Computed values

According to r²SCAN, gallium solute at the Σ7 CSL symmetric tilt boundary (321)[-111] in fcc aluminum (one solute atom per 1.19 nm²) (remark: not checked against measurements) has a free-surface segregation energy from a substitutional site in bulk Al (negative if bound) (solute at its most stable site on either fracture surface) of -0.55 eV.